First-principles data

Formula; Case; Method; Remark; Binding energy (positive if bound) relative to a free Cl atom (charge +1 before and after) [eV]; Binding energy (positive if bound) relative to a free Cl atom (charge 0 before and after) [eV]; Binding energy (positive if bound) relative to a free Cl atom (Fermi level at the CBM of amorphous HfO2) [eV]
near-interfacial V_O defect with one Cl atom added, a-HfO2 on a-SiO2; depth in a-HfO2 = 2.7 Å, relative to interface 1; HSE06 hybrid DFT; "one site in one model; not checked against measurements"; 3.20; 3.09; 4.81